Calculated properties

Q: What does r2SCAN give for monoclinic YRbSiO4 (No. 11)?
A: The computed smallest direct band-gap energy Eg,dir is 5.31 eV.

Task: estimate the r2SCAN+U result for Cs2NiSF6 (I4/mmm).
Answer: computed smallest direct band-gap energy Eg,dir 2.83 eV

Q: What does r2SCAN+U give for monoclinic ULiF4 (No. 15)?
A: The computed smallest direct band-gap energy Eg,dir is 2.19 eV and the computed band gap with SOC is 1.92 eV.

Task: estimate the HSE06 result for triclinic ZnHg2F8 (No. 2).
Answer: computed smallest direct band-gap energy Eg,dir 1.79 eV

Q: What does HSE06 give for rhombohedral HfRaF6 (No. 166)?
A: The computed smallest direct band-gap energy Eg,dir is 9.18 eV, the computed band gap with SOC is 9.18 eV and the computed minimum direct band gap with spin-orbit coupling is 9.18 eV.

Task: estimate the HSE06 result for monoclinic C19H13ClO2 (No. 4).
Answer: computed smallest direct band-gap energy Eg,dir 3.48 eV and computed band gap with SOC 3.43 eV

Q: What does HSE06 give for tetragonal TiMgCu2Se4 (No. 121)?
A: The computed smallest direct band-gap energy Eg,dir is 1.76 eV and the computed band gap with SOC is 1.73 eV.

Q: What does HSE06 give for trigonal IrLaLi2H8 (No. 147)?
A: The computed smallest direct band-gap energy Eg,dir is 3.44 eV, the computed band gap with SOC is 2.98 eV and the computed minimum direct band gap with spin-orbit coupling is 3.36 eV.

Task: estimate the HSE06 result for (O2)Zn2F5 (Cmmm).
Answer: computed smallest direct band-gap energy Eg,dir 0.69 eV

Q: What does HSE06 give for C12H18Dy2N2NiO20 (P-1) (remark: 4f levels left out)?
A: The computed smallest direct band-gap energy Eg,dir is 4.55 eV.

Task: estimate the HSE06 result for tetragonal TiPb2GeO6 (No. 99).
Answer: computed smallest direct band-gap energy Eg,dir 3.10 eV, computed band gap with SOC 2.94 eV and computed minimum direct band gap with spin-orbit coupling 2.94 eV

Task: estimate the HSE06 result for triclinic C11H11N3S2 (No. 2).
Answer: computed smallest direct band-gap energy Eg,dir 3.74 eV and computed band gap with SOC 3.71 eV